DFT results

Compound; Symmetry; Case; Theory; Remark; Result
amorphous indium gallium zinc oxide with an atomic ratio of In:Ga:Zn = 1:1:4; -; "O atom (bonded to 2 In and 2 Zn; 3.24 Å from the defect) at interstitial H (charge +1; as a hydroxyl; nearest metals Zn at 2.4 Å, Ga at 2.5 Å, Zn at 2.7 Å, Zn at 2.7 Å and Zn at 2.7 Å)"; LAK on r²SCAN geometries; "such values missed their lab check; a learned potential made the glass; includes a lasting rearrangement of the glass"; C_Q (e²qQ/h) of ¹⁷O -2.13 MHz
amorphous indium gallium zinc oxide with an atomic ratio of In:Ga:Zn = 10:1:1; -; "In atom (neighbours O at 2.09, 2.15, 2.18, 2.25 and 2.57 Å; nearest metal In at 3.20 Å; 2.31 Å from the defect) at an O vacancy (charge +1; the missing O was bonded to 4 In; nearest metals In at 2.2 Å, In at 2.3 Å, In at 2.4 Å and In at 2.7 Å)"; HSE06 on r²SCAN geometries; "a learned potential made the glass; it may ionize in a larger cell; this form is never the stable one in HSE06"; "s-like net spin within the atom's PAW radius 0.022 electrons; spin-up minus spin-down p occupancy of the atom's PAW sphere 0.009 electrons; net spin of d character in the atom's projector augmented-wave sphere 0.002 electrons"
amorphous InGaZnO₄ quenched at 270 K/ps; -; "O atom (bonded to 1 In and 2 Ga; 3.42 Å from the defect) at an O vacancy (charge 0; the missing O was bonded to 1 In and 2 Zn; nearest metals Zn at 1.4 Å, In at 1.7 Å, Zn at 1.8 Å, In at 3.2 Å and Zn at 3.5 Å)"; LAK on r²SCAN geometries; "such values missed their lab check; a learned potential made the glass; the structure isn't a minimum in HSE06"; C_Q (e²qQ/h) of ¹⁷O 4.02 MHz
third transition state in the aqueous cleavage of the Sb-O bond of Sb(OH)2-OSb(OH)2 (a cluster model of the native oxide of a III-V compound of Sb) by acid hydrolysis with H3O⁺; -; "3 further explicit waters, etchant at 1 mol/L, associative path; at this point: H transfer"; ωB97M-V/SMD//B3LYP-D4; -; "WBI(Sb–O_leaving) 0.19; intrinsic atomic orbital (IAO) charge on the Sb center 1.64 e; IAO partial charge of the leaving oxygen atom -0.87 e"
the reaction SiHI* → SiI* + H* on Si-terminated MnP-type RhSi(011) (axes b < a < c); -; -; r²SCAN+rVV10//rev-vdW-DF2; the same calculation in rev-vdW-DF2 missed its lab check; activation energy from the adsorbed reactant 0.41 eV
GaAs (gallium arsenide); No. 216; (110) APB, offset in-plane from the ideal structure, free-hole density nh = 2×10²⁰/cm³; LDA on r²SCAN geometries; not checked against measurements; fault energy per unit area 413 mJ/m²
monoclinic zirconia; No. 14; C_O–Al_Zr pair, defect charge +3, O site with CN = 3, C1 point symmetry; r²SCAN; -; "average distance between the defect C atom and 2 neighboring O atoms 1.288 Å; average distance between the defect Al atom and 2 neighboring O atoms 1.841 Å; total spin moment m_spin 0 μB"
amorphous SiO2 with 4.1 OH per nm²; -; "HfCl4 adsorbed on a full inhibitor layer of butyltrihydroxysilane (bound by Si(nBu)(OH)3 + H* → SiC4H11O2* + H2O; 2.8 per nm²), less one molecule per cell,, 1.45 nm² cell, gas at 10 Pa"; transition-state theory on rev-vdW-DF2//r²SCAN+rVV10; "not checked against measurements; one patch of a glass that a learned potential made; the slab has a lower form; with estimated vibrations"; log₁₀ of the equilibrium fractional surface coverage of the undissociated molecule at 250 °C, reactions excluded -0.6
gas-phase reaction RhCp(chd) + NH3 → Rh(NH2)(chd) + CpH; -; chd: 1,3-cyclohexadiene; ωB97M-V//PBE0-D3(BJ); not checked against measurements; "enthalpy change of the reaction at 298 K 205.4 kJ mol⁻¹; Gibbs free energy of reaction at 298 K and 1 bar 195 kJ mol⁻¹; Gibbs free energy of reaction at 500 K and 1 bar 187 kJ mol⁻¹; Gibbs free energy of reaction at 700 K and 1 bar 179 kJ mol⁻¹"
reaction TaF₅* + H* → TaF₄* + HF* on Al-terminated Al₃Ta(110); -; -; harmonic transition-state theory on RPBE//rev-vdW-DF2; the saddle has no imaginary mode on a rigid slab; "lg(kf/s⁻¹) at 200 °C, site-normalised, unit coverages -5.1; lg(kf/s⁻¹) at 300 °C, site-normalised, unit coverages -2.0; lg(kf/s⁻¹) at 400 °C, site-normalised, unit coverages 0.2; base-10 logarithm of the per-site reverse rate constant in s⁻¹ at 300 °C and unit coverages 3.7"
gas-phase ion-pair dissociation e⁻ + SnH₃Br → SnH₂Br⁺ + H⁻ + e⁻; -; -; r²SCAN-D4//ωB97X-D3(BJ); not checked against measurements; minimum energy thermochemically required for the reaction at 0 K 10.14 eV
amorphous In-Ga-Zn oxide (In:Ga:Zn = 2:1:3); -; O atom (bonded to 1 In and 3 Zn at 1.94 to 2.13 Å), defect-free, quenched sample 2; HSE06 on r²SCAN geometries; "such values missed their lab check; a learned potential made the glass"; C_Q (e²qQ/h) of ¹⁷O 1.79 MHz
amorphous In-Zn oxide (In:Zn = 2:1); -; "O atom (bonded to 2 In and 2 Zn; 3.85 Å from the defect) at an O vacancy holding one H (charge -1; as H on metal; the missing O was bonded to 3 In and 1 Zn; nearest metals Zn at 1.8 Å, In at 1.8 Å, In at 2.2 Å, Zn at 2.9 Å and In at 3.2 Å)"; HSE06 on r²SCAN geometries; "such values missed their lab check; a learned potential made the glass; it may ionize in a larger cell; metals trap two of the electrons, and in HSE06 such forms are almost never as stable as charge +1"; C_Q (e²qQ/h) of ¹⁷O 2.33 MHz
(20-23) twin boundary in WC-type WC; -; -; LAK + Landauer transport; the same calculation in r2SCAN missed its lab check on pure metals' clean boundaries; "area-specific resistance 5.99 fΩ m²; average reflection probability R 55.5 %; G/A (Landauer) 0.09270 ×10¹⁵ S/m²"
clean (0001) facet of Ru; -; "reaction Ru(chd)(CO)3 → Ru(chd)(CO)2* + CO* (Ru(chd)(CO)3 = tricarbonyl(1,3-cyclohexadiene)ruthenium) at a full inhibitor layer of butanal (bound by butanal → C4H7O* + ½ H2; 3.8 per nm²), less one molecule per cell,, surface cell area 1.57 nm²"; optB88-vdW//r²SCAN+rVV10; "not checked against measurements; the inhibitors move aside, over an unknown barrier; the top may be a constrained point on the way into the layer"; "transition-state level, with the zero of energy at the separated reactants -0.05 eV; TS energy on the inhibited surface relative to that on the uninhibited surface, each at its best site 3.17 eV"
Al⁻ + I dissociation channel of gas-phase AlI⁻; -; -; ωB97M-V//ωB97X-D3(BJ); not checked against measurements; dissociation energy at 0 K 3.72 eV